When Cd2NiC10N4O8H14Cl4 (P-1) is calculated with r²SCAN+rVV10, the mean atomic volume is 11.7 Å³ per atom.

We ran HSE06+D3(BJ) on C2H8N4O3 (P21/c) (at 1 GPa) and found that its calculated lowest direct bandgap is 7.043 eV.

When ScCo2C (P6_222) is calculated with SCAN, the density of states N(E) averaged over approximately E_F ± 0.4 eV is 0.804 states/eV per atom.

We ran MACE-MPA-0 (machine-learned potential) on Cu2HgSiO4 (Pmn2_1) ([010] axis strained by -2.25%, remaining dimensions unchanged) and found that its E(ε) − E(0) is 1.606 meV per atom and its uniaxial stress σ (positive in tension) is -1.885 GPa.

When C25H23NSe (C2) is calculated with rVV10, the ρ_calc is 1.470 g/cm3, the average nearest-neighbor distance ⟨d_NN⟩ is 1.157 angstrom, the lattice parameter a is 17.96 angstrom, the b lattice parameter is 7.045 angstrom, the c lattice constant is 17.22 angstrom and the interaxial angle β in the conventional cell is 120.3 deg.

When Au3Sn (Fm-3m) is calculated with DFT (r2SCAN), the mean atomic volume is 19.3 Å³ per atom.

When Sn3Pt2Te10 (P-3m1) is calculated with BEEF-vdW (remark: doubtful: it includes the strain energy of another functional's geometry), the E_form is -0.18 eV atom⁻¹.

When WSnPtS6 (P3m1) is calculated with rev-vdW-DF2, the density of states N(E) averaged over approximately E_F ± 0.2 eV is 0.178 states/eV per atom.